DFT results

With r²SCAN+rVV10, we obtain for a gain peak (mostly the scissor of CH2 bonded to two C) in the infrared difference spectrum (after less before, reacting groups only, field normal to the surface, 20 cm-1 line width) of the step O-H* + Ir(MeCp)(chd) → O-Ir(chd)* + MeCpH (chd = 1,3-cyclohexadiene) on Q³ α-cristobalite SiO2(101) surface (4.9 SiOH nm⁻²) (1.6 nm² supercell) (remark: such values missed their lab check in r2SCAN+rVV10; the product may have lower forms) a harmonic vibrational frequency of 1475 1/cm.